First-principles data

a collision-limit estimate on r2SCAN-D4//PBE0-D3(BJ) predicts that the gas-phase reaction Pd(iPr-fmd)2 → Pd(iPr-fmd) + iPr-fmd (iPr-fmd: N,N'-diisopropylformamidinato) (remark: not checked against measurements) has an upper bound on log10(k∞/s⁻¹) at 200 °C of -14.4, an upper bound on log10(k∞/s⁻¹) at 300 °C of -8.0 and an upper bound on log10(k∞/s⁻¹) at 400 °C of -3.6. r2SCAN+rVV10 predicts that an O vacancy near the interface of amorphous HfO2 on monolayer WS2 (3.2 Å into the amorphous HfO2 from interface 1, total charge +1, reaction: H in the O vacancy → the vacancy + H on a nearby anion) (remark: one path at one site in one model; the products have a lower arrangement; only H's modes are counted; not checked against measurements) has a forward-barrier shift from zero-point motion with hydrogen of -0.045 eV, a ZPE(TS) − ZPE(initial state), D isotope of -0.032 eV, a ΔZPE of the reverse barrier with hydrogen of -0.148 eV, a zero-point energy correction to the reverse barrier for deuterium of -0.105 eV, a reaction ZPE change, products minus reactants, with ¹H of 0.104 eV and a zero-point vibrational energy (ZPVE) correction to the energy of reaction, deuterium case of 0.073 eV. DFT (r2SCAN) predicts that interstitial H in amorphous In-Ga-Zn oxide (In:Ga:Zn = 4:1:1) (remark: a learned potential made the glass; not checked against measurements; the RPA puts such levels lower in energy) has a site-to-site standard deviation of the charge transition level ε(+1/-1) with the -1 state restricted to the hydride of 0.14 eV. LDA on r2SCAN+rVV10 geometries gives a shorted capacitor of wurtzite ZnO (0001) between Ru(0001) electrodes (8 cation planes thick, hcp Ru strained to fit the film, abrupt single-domain model) (remark: the same calculation in HSE06 missed its lab check; carriers spilled into the film in r2SCAN+rVV10, so barriers and fields reflect a pinned band edge, not the interface) an electron injection barrier at the electrode from which the polarization points away of -0.83 eV, an electron injection barrier at the electrode to which the polarization points of 0.07 eV, a hole Schottky barrier height with polarization pointing away from the interface of 1.58 eV and a p-type Schottky barrier with polarisation pointing towards the interface of 0.68 eV. scalar-relativistic ωB97M-V gives an isolated neutral Be–Y atom pair (zero of energy at infinitely separated atoms, lowest electronic state obtained) (remark: not checked against measurements) an E$_{int}$ at R = 2.4 Å of 0.138 eV. r2SCAN + Boltzmann transport gives I4/mmm Pt2Si(112) with a flat, clean surface (primitive surface cell) (remark: this method missed its lab check on pure metals) a complement of the specularity parameter, 1 - p (0 for specular scattering) of 0.762, a ⟨Δρ·d⟩ per surface, average over current directions, thick film of 22.87 μΩ cm nm, an excess resistivity × film thickness per surface, thick-film limit, for current flow along [11$\bar{1}$] of 19.78 μΩ cm nm, an excess resistivity × film thickness per surface, thick-film limit, for current flow along [1$\bar{1}$0] of 25.94 μΩ cm nm, a 1 - p, unrelaxed (0 for a specular surface) of 0.780 and an excess resistivity × film thickness per surface, thick-film limit, assuming completely diffuse surface scattering of 29.99 μΩ cm nm. HSE06 on r2SCAN geometries gives an In atom (bonded to 5 O at 2.07 to 2.27 Å) in low-density amorphous InGaZnO$_4$ (4.75 g/cm³) (pristine, quenched model 3) (remark: such values missed their lab check, which had only other elements; a learned potential made the glass) a ¹¹⁵In quadrupolar coupling constant C_Q of -231 MHz. DFT (PBEsol) predicts that rutile TiO$_2$ with 1 Ti replaced by Al and 1 by Ta in a supercell of 8 formula units (minimum-energy arrangement among those tried, (110) film, biaxial in-plane strain = +2%, P1, ideal rutile coordinate system with a ≤ b) (remark: not checked against measurements; for one orientation of the dopants; the cell is polar, so this may be a frozen ferroelectric's response; undoped rutile TiO2 comes out much too soft; includes local shifts around the defects) has an ionic polarization calculated from formal charges of 15.3 μC cm⁻². scalar-relativistic r2SCAN gives an isolated neutral Fe–Kr atom pair (lowest-energy state found, ratio of the interatomic potential to the unscreened nuclear repulsion) (remark: not checked against measurements) a screening function of the repulsive pair potential at 0.6 Å of 0.0382, a screening function of the repulsive pair potential at 0.7 Å of 0.0262, a screening function of the repulsive pair potential at 0.8 Å of 0.0179, a screening function of the repulsive pair potential at 0.9 Å of 0.0120, a screening function of the repulsive pair potential at 1 Å of 0.00838 and a screening function of the repulsive pair potential at 1.1 Å of 0.00587. LC-ωPBE-D3(BJ)/SMD//B3LYP-D4 gives the aqueous cleavage of the Si-O bond of Si(OH)2-O in the ring Si(OH)2O(Si(OH)2O)3 (a cluster model of SiO2) by HF (3 additional explicit water molecules, 1 M etchant, associative mechanism) (remark: this method missed its lab check; the change with temperature is unreliable) a log10(k$_{Eyring}$/s⁻¹) per bond at 80 °C with 1 mol/L etchant of 2.9. hybrid DFT (HSE06) gives the point defect Ni$_{\mathrm{Si}}$ in 4H-SiC (4H polytype, charge +1, spin 1/2, on the hexagonal site of Si, about Cs symmetry, nucleus: Ni with 4 C at 1.92 to 1.94 Å, part of the defect and with the most spin) (remark: transition-metal guests' couplings missed their lab check; the orbital term is left out, and may be large) a ⁶¹Ni anisotropic hyperfine interaction constant b (A$_∥$ = a + 2b) of -42.1 MHz. B3LYP-D4/C-PCM with no outer waters predicts that aqueous [VO(OH)3] (tetrahedral, singlet) has a V–O(oxo) bond distance of 1.574 angstrom and a V–O(hydroxide) bond distance of 1.775 angstrom. rev-vdW-DF2 gives an ordered monolayer of the phosphonic acid C4H11O3P (R-PO(OH)2 → RPO3H* + H*, R = butyl, H* on a surface anion) on pristine (101) face of TiO$_2$ in the anatase structure (surface density 3.45 molecules per nm², 2 in each cell) (remark: this kind of calculation missed its lab check; such changes were mostly too negative) a work function shift ΔΦ on coating (vacuum-level step, excluding band bending) of -1.43 eV. ωB97M-V//ωB97X-D3(BJ) gives gaseous Pt(O2CH) (name: (formato)platinum) (remark: not checked against measurements) an adiabatic ionization potential of 8.56 eV, an E(neutral) − E(anion) with both at the neutral equilibrium geometry of 1.47 eV and an adiabatic electron affinity (AEA) for forming the rearranged anion of 2.08 eV. DFT (PBEsol) predicts that the tetragonal (P42/nmc) phase of HfO$_2$ with cation-site V on 12.5% of cation sites and anion-site N on 6.25% of anion sites (fully relaxed, single Hf$_{28}$V$_4$O$_{60}$N$_4$ SQS) (remark: not checked against measurements; the tetragonal cell is distorted, and is tetragonal only on average) has a shortest pseudocubic lattice parameter of 5.026 angstrom, an intermediate pseudocubic lattice parameter of 5.026 angstrom and a largest of the three pseudocubic cell lengths of 5.226 angstrom. ωB97M-V//ωB97X-D3(BJ) gives the gas-phase dissociative electron attachment e⁻ + TaCl4(OEt) → TaCl4 + OEt⁻ (remark: not checked against measurements) a thermochemical threshold at 0 K of 2.43 eV. r2SCAN+rVV10 gives a free-standing (101) film of 5 cation layers cut from tetragonal (P42/nmc) HfO2 (indexed on a 3.6 × 3.6 × 5.2 Å cell, with 1 NH3 taken up on each face per 45 Å² cell) (remark: not checked against measurements; it may have no barrier to the lower form; only metastable) an out-of-plane distance between metal-ion layers 1 and 2, numbered from each free surface and averaged over the two of 2.913 angstrom and an out-of-plane distance between metal-ion layers 2 and 3, numbered from each free surface and averaged over the two of 2.932 angstrom. DFT (PBEsol) predicts that randomly placed Hf vacancies in HfN (Fm-3m) (12.0 per 100 lattice sites, or 24% of the Hf sites) has a volumetric mass density of 11.0 g/cm³ and a volume change relative to the perfect crystal with the same number of lattice sites (uncertainty at least 0.5 percentage points) of -0.1 %. r2SCAN+rVV10 gives the reaction O-H* + ZrCp(NMe2)3 → O-Zr(C5H5)(NMe2)2* + HNMe2 (first ligand exchange) on hydroxylated m-ZrO$_2$($\bar{1}$11), OH_br density = 4.5 nm⁻² (br = bridging) (1.33 nm² slab cell) (remark: not checked against measurements; a more strongly bound state lies off this path) an adsorption energy before reaction (negative if bound) of -1.42 eV. rev-vdW-DF2 gives SiHCH$_2$CHCH$_2$* → CH$_2$CHCH$_2$* + SiH* on Si-terminated IrSi(011) (lattice parameters b < a < c) a r(C···Si) of the scissile bond in the transition structure of 2.57 angstrom, a TS imaginary mode frequency with a frozen slab (absolute value) of 110 cm-1, a Q$_{ads}$^TS (Bader, net) of 0.29 e and a ZPE difference between transition state and initial state of -0.04 eV. r2SCAN on r2SCAN+rVV10 geometries predicts that the reaction Si-O + NH3 → Si-NH2 + H-O of one molecule with one Si-O bond in organosilicate glass (SiCOH) with one methyl group to each Si (modelled as Si22C22O33H66) (at one 1.63 Å bond picked for a low transition state, with the attacked Si bonded to 3 O and 1 C, and the leaving O to 2 Si at an angle of 140° to the bond) (remark: barely checked against measurements; the glass is a bond-switching model; other bonds change too; probably about 0.2 eV too low, to judge by coupled cluster on molecules) has an E$_a$ (from the molecule's lowest state next to the bond) of 0.92 eV. RPBE on rescaled r2SCAN geometries gives a self-supporting film (orientation (001), thickness 1.18 nm) of NbAs (No. 109) (asymmetric slab of 8 atomic layers, ordered H adlayer (8.3 atoms/nm²) on the Nb-terminated top surface, 300 K, transport along the higher-conductivity in-plane <100> direction) (remark: not checked against measurements; functionals differ widely on its moments) a ballistic conductance per unit width of 7.25 G₀/nm, a Sharvin conductance per unit area of 0.473 ×10¹⁵ S/m², a bulk-normalized ballistic conductance per area of 8.84, a conductivity normalised by its bulk value at the same constant τ of 6.08 and a ballistic conductance ratio G/G$_{clean}$ (same crystallographic direction) of 1.52. HSE06 on r2SCAN+rVV10 geometries gives TiO$_2$ in the rutile structure with Ge occupying 4 of the Ti sites in 8 formula units (a single unstressed quasi-random cell) (remark: not checked against measurements) an excess energy over the rutile end members, 0.5 TiO$_2$ + 0.5 GeO$_2$ of 72.5 meV per formula unit. DFT (r2SCAN) gives the Al$_{\mathrm{Si}}$–H$_{\mathrm{i}}$ pair in beta-Si$_3$N$_4$ (charge state 0) (remark: such values missed their lab check) an initial-state N 1s core-level shift ΔE$_B$ with respect to the perfect crystal for the atom at 1.1 Å from the defect centre of 1.03 eV, an initial-state N 1s core-level shift ΔE$_B$ with respect to the perfect crystal for the atom at 1.9 Å from the defect centre of -0.78 eV, an initial-state N 1s core-level shift ΔE$_B$ with respect to the perfect crystal for the atom at 2.3 Å from the defect centre of -0.81 eV, an initial-state N 1s core-level shift ΔE$_B$ with respect to the perfect crystal for the atom at 2.5 Å from the defect centre of 0.51 eV, a silicon 2p initial-state core-level shift (CLS) in binding energy with respect to the pristine crystal, for the one atom with the lower value among 2 inequivalent types 2.5 Å from the center of the defect of -0.14 eV and an initial-state Si 2p core-level binding energy shift relative to the pristine crystal, averaged over 2 atoms at 2.5 Å from the defect center (higher value of 2 inequivalent site types at that distance) of 0.34 eV.